r2SCAN+rVV10 predicts that Be2Sn2As3P [C2] has a modulus of rigidity (G) of 49 GPa and an elastic modulus (E) of 120 GPa.
r2SCAN+U predicts that ilmenite-type NiMnO3 [R-3, no. 148] has a modulus of rigidity (G) of 109 GPa and an elastic modulus (E) of 277 GPa.
r2SCAN gives Ni11Ir [P-3m1] a modulus of rigidity (G) of 113 GPa and an elastic modulus (E) of 290 GPa.
PBEsol predicts that YCo2Cu2Al [Cmmm] has a modulus of rigidity (G) of 64 GPa and an elastic modulus (E) of 166 GPa.
r2SCAN+U gives the sodium cobalt oxide NaCo2O4 [I41/amd, no. 141] a modulus of rigidity (G) of 48 GPa and an elastic modulus (E) of 131 GPa.
PBEsol predicts that the titanium molybdenum carbide TiMoC2 [P63/mmc, no. 194] has a modulus of rigidity (G) of 195 GPa and an elastic modulus (E) of 482 GPa.
r2SCAN gives Na2NiSiO4 [P2/m, no. 10] a modulus of rigidity (G) of 93 GPa and an elastic modulus (E) of 231 GPa.
r2SCAN+U predicts that NiSO4 [Cmcm, no. 63] has a modulus of rigidity (G) of 59 GPa and an elastic modulus (E) of 146 GPa.
r2SCAN+rVV10 gives RhPS [Pca21] a modulus of rigidity (G) of 115 GPa and an elastic modulus (E) of 284 GPa.
r2SCAN gives intermetallic Sc2Fe3Rh [R-3m, no. 166] a modulus of rigidity (G) of 70 GPa and an elastic modulus (E) of 178 GPa.
r2SCAN predicts that the lithium yttrium vanadium oxide LiYVO4 [Cmcm, no. 63] has a modulus of rigidity (G) of 46 GPa and an elastic modulus (E) of 121 GPa.
r2SCAN predicts that ZnScGaZrN4 [Pc, no. 7] has a modulus of rigidity (G) of 52 GPa and an elastic modulus (E) of 140 GPa.